Calculated properties

Q: What does ωB97M-V//ωB97X-D3(BJ) give for the gas-phase dissociation SF4Cl⁺ → SF4 + Cl⁺ (remark: not checked against measurements)?
A: The dissociation energy at 0 K is 3.87 eV.

Q: What does ωB97M-V//ωB97X-D3(BJ) give for anion dissociation (FeOCl2⁻ → FeOCl + Cl⁻, gas phase) (remark: not checked against measurements; the double hybrid and the other functionals disagree; a ground state's spin is unsure)?
A: The dissociation energy at 0 K is 2.87 eV.